DFT results

tetragonal MgCl2 (P42/mnm, #136) was studied in DFT-PBE, where its static dielectric constant κ equals 8.8.
Within DFT-PBE, tetragonal LuScAl2O6 (P4/mmm, #123) is found to have a calculated lowest direct bandgap of 2.134 eV.